r²SCAN predicts that an In atom (neighbours O at 2.06, 2.07, 2.17, 2.18, 2.32 and 2.42 Å; nearest metal Zn at 2.97 Å; 7.2 Å from the defect) at an O vacancy holding one H (charge 0; as H on metal; the missing O was bonded to 2 Ga and 1 Zn; nearest metals Ga at 1.7 Å, Zn at 2.0 Å, Ga at 2.3 Å, Zn at 3.0 Å and Zn at 3.4 Å) in low-density amorphous InGaZnO₄ (5.24 g/cm³) (remark: a learned potential made the glass; it may ionize in a larger cell; this form is never the stable one in HSE06) has a s-orbital spin population in the atom's PAW sphere of 0.003 electrons, an atomic p spin population (PAW sphere) of 0.001 electrons and a d component of the site-projected spin magnetisation (PAW sphere) of 0.000 electrons.